Calculated properties

hexagonal zinc sulfide, (11$\bar{2}$0) surface, 7.6 Å thin film | PBE (remark: doubtful: it includes the strain energy of another functional's geometry) | E$_{surf}$: 0.36 J m-2
PtPb [P6$_{3}$/mmc], (10$\bar{1}$0) surface, 3.7 Å thin film | SevenNet-0 (machine-learned potential) | E$_{surf}$: 0.55 J m-2
copper indium diselenide (CuInSe$_{2}$) [Pmn2$_{1}$], (100) surface, 4.1 Å thin film | PET-MAD-S 1.6 (machine-learned potential) | E$_{surf}$: 0.31 J m-2
dhcp Al [P63/mmc], (10-10) surface, 7.4 Å film | LDA | E$_{surf}$: 1.07 J m-2; vs measured: Al (fcc, Fm-3m): mean surface energy = 1.169 J/m² (polycrystal, ultrasonic measurement)
LaScTe [P4/nmm], (100) surface, 11.1 Å thin film | revPBE (remark: doubtful: it includes the strain energy of another functional's geometry) | E$_{surf}$: 0.71 J m-2
β1-NiZn [P4/mmm], (110) surface, 9.4 Å film | PW91 (remark: doubtful: it includes the strain energy of another functional's geometry) | E$_{surf}$: 1.55 J m-2
WC-type tantalum carbide [P$\bar{6}$m2], (11$\bar{2}$0) surface, 9.2 Å thin film | PBEsol (remark: doubtful: it includes the strain energy of another functional's geometry) | E$_{surf}$: 2.87 J m-2; vs measured: TaC (phase not stated): mean surface energy = 1.29 J/m² (1373 K)
In$_{2}$GaAs$_{2}$Sb [Imm2], (100) surface, 4.3 Å thin film | vdW-DF2 (remark: doubtful: it includes the strain energy of another functional's geometry) | E$_{surf}$: 0.34 J m-2
SrCaOsH$_{6}$ [F$\bar{4}$3m], (110) surface, 5.2 Å thin film | PW91 (remark: doubtful: it includes the strain energy of another functional's geometry) | E$_{surf}$: 0.68 J m-2
GaSb [I-4m2], (100) surface, 8.3 Å film | r²SCAN (remark: doubtful: it includes the strain energy of another functional's geometry) | E$_{surf}$: 0.42 J m-2
niccolite (nickel arsenide), (11$\bar{2}$0) surface, 5.4 Å thin film | PBEsol | E$_{surf}$: 1.27 J m-2
AuCu3-type ScIn$_{3}$ [Pm$\bar{3}$m], (111) surface, 7.7 Å thin film | PBEsol | E$_{surf}$: 0.78 J m-2
B1 hafnium nitride, (001) surface, 4.5 Å thin film | PW91 (remark: doubtful: it includes the strain energy of another functional's geometry) | E$_{surf}$: 1.48 J m-2
Ti$_{2}$SiGe [C2/m], (010) surface, 5.5 Å thin film | r²SCAN (remark: doubtful: it includes the strain energy of another functional's geometry) | E$_{surf}$: 1.75 J m-2
RuCuBC [Amm2], (010) surface, 5.3 Å thin film | r²SCAN (remark: doubtful: it includes the strain energy of another functional's geometry) | E$_{surf}$: 1.81 J m-2
beta-tin, (101) surface, 17.0 Å thin film | LDA | E$_{surf}$: 0.60 J m-2; vs measured: Sn (I41/amd): mean surface energy = 0.685 J/m² (in Sn vapour, wire stretching)